DFT results

formula, system, method, remark, result
"amorphous multicomponent oxide with In, Ga and Zn cations in a mole ratio of 1:3:2", "O atom (bonded to 2 Ga and 1 Zn at 1.82 to 1.95 Å), defect-free, quenched sample 8", r2SCAN with semicore states, such values missed their lab check; a learned potential made the glass, NQCC C_Q for ¹⁷O 4.56 MHz
amorphous ternary oxide containing indium and gallium in a mole ratio of 3 to 1, "O atom (bonded to 1 In and 2 Ga; 3.88 Å from the defect) at an O vacancy holding one H (charge +1; as H on metal; the missing O was bonded to 3 In and 1 Ga; nearest metals Ga at 1.8 Å, In at 2.2 Å, In at 2.3 Å, In at 2.8 Å and Ga at 3.4 Å)", r2SCAN, such values missed their lab check; a learned potential made the glass, NQCC C_Q for ¹⁷O 4.59 MHz; quadrupole asymmetry parameter η 0.69
amorphous In-Ga-Zn oxide (In:Ga:Zn = 2:3:1), "O atom (bonded to 2 In and 1 Ga; 3.19 Å from the defect) at an O vacancy with one H 3.4 Å away (charge -1; as H on metal; the missing O was bonded to 2 In, 1 Ga and 1 Zn; the metals nearest to the vacant site are In at 1.5 Å, In at 1.8 Å, In at 2.6 Å, In at 2.8 Å and Ga at 3.4 Å)", LAK on r2SCAN geometries, "such values missed their lab check; a learned potential made the glass; metals trap two of the electrons, and in HSE06 such forms are almost never as stable as charge +1", NQCC C_Q for ¹⁷O 5.51 MHz
am-In₂O₃, "O atom (bonded to 4 In; 3.00 Å from the defect) at interstitial H (charge +1; as a hydroxyl; nearest metals In at 2.4 Å, In at 2.7 Å, In at 2.8 Å, In at 2.9 Å and In at 3.7 Å)", HSE06 on r2SCAN geometries, such values missed their lab check; a learned potential made the glass, NQCC C_Q for ¹⁷O 2.65 MHz
amorphous ternary oxide containing indium and zinc in a mole ratio of 1 to 1, "O atom (bonded to 2 In and 3 Zn; to 2 In and 2 Zn without the defect; 3.15 Å from the defect) at an O vacancy (charge +2; the missing O was bonded to 2 In and 2 Zn; nearest metals In at 2.1 Å, In at 2.2 Å, Zn at 2.4 Å, Zn at 2.7 Å and Zn at 3.3 Å)", LAK on r2SCAN geometries, such values missed their lab check; a learned potential made the glass, NQCC C_Q for ¹⁷O 3.53 MHz
amorphous In-Ga oxide (In:Ga = 1:5), "O atom (bonded to 3 Ga; 3.08 Å from the defect) at interstitial H (charge -1; as a hydroxyl; nearest metals Ga at 2.2 Å, Ga at 2.4 Å, In at 2.7 Å, In at 3.0 Å and Ga at 3.2 Å)", HSE06 on r2SCAN geometries, "such values missed their lab check; a learned potential made the glass; metals trap two of the electrons, and in HSE06 such forms are almost never as stable as charge +1; includes a lasting rearrangement of the glass", NQCC C_Q for ¹⁷O 6.34 MHz
amorphous ternary oxide containing indium and gallium in a mole ratio of 1 to 2, "O atom (bonded to 1 In and 2 Ga; 3.20 Å from the defect) at an O vacancy (charge 0; the missing O was bonded to 3 Ga; nearest metals Ga at 1.5 Å, Ga at 1.6 Å, Ga at 2.6 Å, In at 3.1 Å and Ga at 3.4 Å)", LAK on r2SCAN geometries, such values missed their lab check; a learned potential made the glass, NQCC C_Q for ¹⁷O 4.24 MHz
"amorphous multicomponent oxide with In, Ga and Zn cations in a mole ratio of 10:1:1", "O atom (bonded to 2 In and 1 Zn at 2.02 to 2.12 Å), defect-free, quenched sample 6", LAK on r2SCAN geometries, such values missed their lab check; a learned potential made the glass, NQCC C_Q for ¹⁷O 2.55 MHz
"amorphous multicomponent oxide with In, Ga and Zn cations in a mole ratio of 3:1:1", "O atom (bonded to 2 In and 1 Ga; 3.28 Å from the defect) at an O vacancy with one H 4.0 Å away (charge -1; as H on metal; the missing O was bonded to 2 In and 2 Zn; the metals nearest to the vacant site are Ga at 1.6 Å, In at 1.6 Å, Zn at 2.1 Å, Ga at 3.2 Å and Zn at 3.4 Å)", HSE06 on r2SCAN geometries, "such values missed their lab check; a learned potential made the glass; it may ionize in a larger cell; metals trap two of the electrons, and in HSE06 such forms are almost never as stable as charge +1", NQCC C_Q for ¹⁷O 2.27 MHz
amorphous ternary oxide containing gallium and zinc in a mole ratio of 1 to 1, "O atom (bonded to 3 Ga at 1.84 to 1.91 Å), defect-free, quenched sample 3", r2SCAN with semicore states, such values missed their lab check; a learned potential made the glass, NQCC C_Q for ¹⁷O 5.57 MHz
amorphous In-Ga-Zn oxide (In:Ga:Zn = 1:4:1), "O atom (bonded to 1 In, 2 Ga and 1 Zn at 1.81 to 2.42 Å), defect-free, quenched sample 6", r2SCAN with semicore states, such values missed their lab check; a learned potential made the glass, NQCC C_Q for ¹⁷O 4.10 MHz
"amorphous multicomponent oxide with In, Ga and Zn cations in a mole ratio of 1:1:4", "O atom (bonded to 2 In and 2 Zn; 2.79 Å from the defect) at an O vacancy with one H 3.6 Å away (charge -1; as H on metal; the missing O was bonded to 2 In and 2 Zn; the metals nearest to the vacant site are In at 1.8 Å, In at 2.1 Å, Zn at 2.3 Å, Zn at 2.4 Å and In at 3.5 Å)", r2SCAN, "such values missed their lab check; a learned potential made the glass; it may ionize in a larger cell; metals trap two of the electrons, and in HSE06 such forms are almost never as stable as charge +1; the sign means little, as η is near 1", NQCC C_Q for ¹⁷O 3.53 MHz; quadrupole asymmetry parameter η 0.95
am-Ga₂O₃, "O atom (bonded to 3 Ga; 3.33 Å from the defect) at an O vacancy holding one H (charge -1; as H on metal; the missing O was bonded to 3 Ga; nearest metals Ga at 2.0 Å, Ga at 2.0 Å, Ga at 2.6 Å, Ga at 2.7 Å and Ga at 3.0 Å)", LAK on r2SCAN geometries, such values missed their lab check; a learned potential made the glass; metals trap two of the electrons, NQCC C_Q for ¹⁷O 4.61 MHz
amorphous ternary oxide containing gallium and zinc in a mole ratio of 5 to 1, "O atom (bonded to 2 Ga and 2 Zn; 2.89 Å from the defect) at interstitial H (charge -1; as H on metal; nearest metals Ga at 1.5 Å, Zn at 2.2 Å, Ga at 2.7 Å, Ga at 3.0 Å and Ga at 3.3 Å)", r2SCAN, such values missed their lab check; a learned potential made the glass; usually not the lowest form at this charge; includes a lasting rearrangement of the glass, NQCC C_Q for ¹⁷O 4.85 MHz; quadrupole asymmetry parameter η 0.75
amorphous Ga-Zn oxide (Ga:Zn = 2:1), "O atom (bonded to 2 Ga and 1 Zn; 3.10 Å from the defect) (the higher in coupling of 2 such) at interstitial H (charge +1; as a hydroxyl; nearest metals Zn at 2.4 Å, Ga at 2.4 Å, Ga at 2.6 Å, Zn at 2.6 Å and Ga at 2.8 Å)", LAK on r2SCAN geometries, such values missed their lab check; a learned potential made the glass; includes a lasting rearrangement of the glass, NQCC C_Q for ¹⁷O 4.99 MHz
amorphous ternary oxide containing gallium and zinc in a mole ratio of 1 to 2, "O atom (bonded to 2 Ga and 1 Zn; 3.81 Å from the defect) at interstitial H (charge -1; as a hydroxyl; nearest metals Zn at 2.5 Å, Ga at 2.5 Å, Zn at 2.6 Å, Ga at 2.7 Å and Zn at 2.8 Å)", HSE06 on r2SCAN geometries, "such values missed their lab check; a learned potential made the glass; it may ionize in a larger cell; metals trap two of the electrons, and in HSE06 such forms are almost never as stable as charge +1", NQCC C_Q for ¹⁷O 5.50 MHz
amorphous In-Ga-Zn oxide (In:Ga:Zn = 2:1:3), "O atom (bonded to 1 In, 1 Ga and 2 Zn; 2.88 Å from the defect) at an O vacancy (charge +2; the missing O was bonded to 2 In and 2 Zn; nearest metals In at 2.3 Å, In at 2.6 Å, Zn at 2.7 Å, Zn at 3.0 Å and Zn at 3.1 Å)", HSE06 on r2SCAN geometries, such values missed their lab check; a learned potential made the glass, NQCC C_Q for ¹⁷O -2.69 MHz
amorphous In-Zn oxide (In:Zn = 1:5), "O atom (bonded to 4 Zn; 3.37 Å from the defect) at an O vacancy (charge 0; the missing O was bonded to 4 Zn; nearest metals Zn at 1.7 Å, Zn at 1.7 Å, Zn at 1.8 Å, Zn at 2.4 Å and Zn at 3.2 Å)", HSE06 on r2SCAN geometries, such values missed their lab check; a learned potential made the glass, NQCC C_Q for ¹⁷O -2.41 MHz
amorphous ternary oxide containing indium and gallium in a mole ratio of 1 to 1, "O atom (bonded to 2 In and 2 Ga; 2.74 Å from the defect) at interstitial H (charge -1; as a hydroxyl; nearest metals Ga at 2.3 Å, Ga at 2.6 Å, In at 2.6 Å, Ga at 2.6 Å and In at 2.7 Å)", HSE06 on r2SCAN geometries, "such values missed their lab check; a learned potential made the glass; metals trap two of the electrons, and in HSE06 such forms are almost never as stable as charge +1; includes a lasting rearrangement of the glass", NQCC C_Q for ¹⁷O -2.02 MHz
amorphous ternary oxide containing gallium and zinc in a mole ratio of 1 to 5, "O atom (bonded to 4 Zn; 3.78 Å from the defect) at interstitial H (charge +1; as a hydroxyl; nearest metals Zn at 2.3 Å, Zn at 2.4 Å, Zn at 2.4 Å, Ga at 2.6 Å and Zn at 3.1 Å)", r2SCAN, such values missed their lab check; a learned potential made the glass; includes a lasting rearrangement of the glass, NQCC C_Q for ¹⁷O -1.45 MHz; quadrupole asymmetry parameter η 0.71
amorphous ternary oxide containing indium and zinc in a mole ratio of 2 to 1, "O atom (bonded to 1 In and 2 Zn; 3.79 Å from the defect) at interstitial H (charge -1; as H on metal; nearest metals Zn at 1.6 Å, Zn at 1.7 Å, In at 2.9 Å, In at 3.3 Å and Zn at 3.6 Å)", LAK on r2SCAN geometries, "such values missed their lab check; a learned potential made the glass; usually not the lowest form at this charge; includes a lasting rearrangement of the glass; the sign means little, as η is near 1", NQCC C_Q for ¹⁷O -2.26 MHz
"amorphous multicomponent oxide with In, Ga and Zn cations in a mole ratio of 3:2:1", "O atom (bonded to 1 In and 2 Ga; 2.74 Å from the defect) at an O vacancy holding one H (charge +1; as H on metal; the missing O was bonded to 2 In and 2 Ga; nearest metals Ga at 1.8 Å, Ga at 2.1 Å, In at 2.5 Å, In at 2.6 Å and In at 3.6 Å)", HSE06 on r2SCAN geometries, such values missed their lab check; a learned potential made the glass, NQCC C_Q for ¹⁷O 5.25 MHz
"amorphous multicomponent oxide with In, Ga and Zn cations in a mole ratio of 2:1:1", "O atom (bonded to 1 In, 1 Ga and 2 Zn; 2.80 Å from the defect) at an O vacancy holding one H (charge -1; as H on metal; the missing O was bonded to 2 In and 1 Ga; nearest metals In at 2.0 Å, In at 2.1 Å, Ga at 2.1 Å, Zn at 2.7 Å and Zn at 3.2 Å)", HSE06 on r2SCAN geometries, "such values missed their lab check; a learned potential made the glass; it may ionize in a larger cell; metals trap two of the electrons, and in HSE06 such forms are almost never as stable as charge +1", NQCC C_Q for ¹⁷O 1.65 MHz
amorphous ternary oxide containing indium and zinc in a mole ratio of 1 to 2, "O atom (bonded to 1 In and 3 Zn; 3.34 Å from the defect) at an O vacancy (charge 0; the missing O was bonded to 1 In and 3 Zn; nearest metals Zn at 1.5 Å, Zn at 1.7 Å, Zn at 1.8 Å, In at 2.8 Å and In at 2.9 Å)", HSE06 on r2SCAN geometries, such values missed their lab check; a learned potential made the glass, NQCC C_Q for ¹⁷O -2.29 MHz
"amorphous multicomponent oxide with In, Ga and Zn cations in a mole ratio of 1:2:1", "O atom (bonded to 1 In and 3 Zn; 3.89 Å from the defect) at interstitial H (charge +1; as a hydroxyl; nearest metals Ga at 2.3 Å, In at 2.6 Å, Ga at 2.8 Å, Ga at 2.8 Å and Ga at 2.9 Å)", HSE06 on r2SCAN geometries, such values missed their lab check; a learned potential made the glass, NQCC C_Q for ¹⁷O -2.62 MHz
"amorphous multicomponent oxide with In, Ga and Zn cations in a mole ratio of 4:1:1", "O atom (bonded to 3 In and 1 Zn at 2.06 to 2.22 Å), defect-free, quenched sample 5", LAK on r2SCAN geometries, such values missed their lab check; a learned potential made the glass, NQCC C_Q for ¹⁷O 2.53 MHz
amorphous ternary oxide containing indium and gallium in a mole ratio of 2 to 1, "O atom (bonded to 4 In and 1 Ga; 2.86 Å from the defect) at an O vacancy holding one H (charge +1; as H on metal; the missing O was bonded to 4 In; nearest metals In at 2.0 Å, In at 2.2 Å, In at 2.3 Å, In at 2.6 Å and In at 3.6 Å)", LAK on r2SCAN geometries, "such values missed their lab check; a learned potential made the glass; the sign means little, as η is near 1", NQCC C_Q for ¹⁷O -0.70 MHz
amorphous In-Ga-Zn oxide (In:Ga:Zn = 1:1:2), "O atom (bonded to 4 Zn; 2.58 Å from the defect) at an O vacancy holding one H (charge -1; as H on metal; the missing O was bonded to 1 In and 3 Zn; nearest metals Zn at 1.7 Å, In at 1.8 Å, Zn at 2.2 Å, Zn at 2.5 Å and Zn at 3.5 Å)", HSE06 on r2SCAN geometries, "such values missed their lab check; a learned potential made the glass; it may ionize in a larger cell; metals trap two of the electrons, and in HSE06 such forms are almost never as stable as charge +1", NQCC C_Q for ¹⁷O 2.32 MHz